Simulation summary

Q: What does DFT (r2SCAN) give for Cu3Ga2ScO6 [C2/m, no. 12] (remark: doubtful)?
A: The reciprocal of the direction-averaged inverse hole effective mass is 3.519 m_0.

Task: estimate the PET-OMAD-S (machine-learned potential) result for chalcopyrite ZnGeSb2 [I-42d] (+3% biaxial strain in the (001) plane).
Answer: lowest optical phonon frequency at Γ (imaginary shown as negative) 52.40 cm⁻¹